{"compound": "W3GeSi5", "space_group": "I4mm", "method": "optB88-vdW", "remark": "doubtful: it includes the strain energy of another functional's geometry", "heat of formation [eV per atom]": -0.01}
{"compound": "NiAu4Cu2", "space_group": "I4/mmm", "method": "WC", "remark": "doubtful: it includes the strain energy of another functional's geometry", "heat of formation [eV per atom]": 0.04}
{"compound": "Na3Ca2BiO6", "space_group": "Fddd", "method": "r²SCAN", "heat of formation [eV per atom]": -2.16}
{"compound": "SrSn2Te3", "space_group": "Immm", "method": "PBEsol", "heat of formation [eV per atom]": -0.74}